hexagonal Zn6Y2Ba (P6/mmm) was studied in DFT-r2SCAN, where its g(EF) equals 0.57 per eV per atom.

ScCoNiIn (F-43m) was studied in DFT-r2SCAN, where its g(EF) equals 0.36 per eV per atom.

Within DFT-r2SCAN, tetragonal Ti3Si (I4/mmm) is found to have a g(EF) of 0.72 per eV per atom.

monoclinic IrY6Se5 (C2/m) was studied in DFT-r2SCAN, where its g(EF) equals 0.58 per eV per atom.

trigonal Al3Fe8Sc (P3m1) was studied in DFT-r2SCAN, where its g(EF) equals 0.71 per eV per atom.

triclinic InZn2Ag4 (P1) was studied in DFT-r2SCAN, where its g(EF) equals 0.28 per eV per atom.

Within DFT-r2SCAN, cubic Ag5Ca (F-43m) is found to have a g(EF) of 0.38 per eV per atom.

tetragonal Pt2PdV (I4/mmm) was studied in DFT-r2SCAN, where its g(EF) equals 0.67 per eV per atom.

orthorhombic NbS (niobium monosulfide) (Pnma) was studied in DFT-r2SCAN, where its g(EF) equals 0.67 per eV per atom.

Within DFT-r2SCAN, monoclinic Al4Zn2Ca3 (C2/m) is found to have a g(EF) of 0.33 per eV per atom.

Co5Si (Cmmm) was studied in DFT-r2SCAN, where its g(EF) equals 0.70 per eV per atom.

Within DFT-r2SCAN, Hf2MnPd (P4/mmm) is found to have a g(EF) of 0.53 per eV per atom.

tetragonal Mg3Si2 (P4_32_12) was studied in DFT-r2SCAN, where its g(EF) equals 0.26 per eV per atom.

tetragonal Zn2Y3 (P4/mmm) was studied in DFT-r2SCAN, where its g(EF) equals 1.01 per eV per atom.

Within DFT-r2SCAN, orthorhombic Ga5Ag4Ca2 (Immm) is found to have a g(EF) of 0.33 per eV per atom.

Within DFT-r2SCAN, tetragonal Pt3MgY2Ge4 (P-4m2) is found to have a g(EF) of 0.30 per eV per atom.

Within DFT-r2SCAN, monoclinic Sn4Ag2Na3 (C2/m) is found to have a g(EF) of 0.18 per eV per atom.

orthorhombic In4FeCa (Pmma) was studied in DFT-r2SCAN, where its g(EF) equals 0.31 per eV per atom.

Within DFT-r2SCAN, PtAu2Zn2 (Cmmm) is found to have a g(EF) of 0.21 per eV per atom.

Within r2SCAN+U, BaYMn2O5 (P4/nmm) is found to have a g(EF) of 0.070 per eV per atom.

hexagonal NiCrAs (P-62m) was studied in DFT-r2SCAN, where its g(EF) equals 0.26 per eV per atom.

Within DFT-r2SCAN, orthorhombic Cu5Pd5Y2 (Pmmm) is found to have a g(EF) of 0.34 per eV per atom.

Within DFT-r2SCAN, monoclinic Zn2Ni3Ti4 (C2/m) is found to have a g(EF) of 0.78 per eV per atom.

orthorhombic SnAg2Se3 (Imm2) was studied in r2SCAN+rVV10, where its g(EF) equals 0.030 per eV per atom.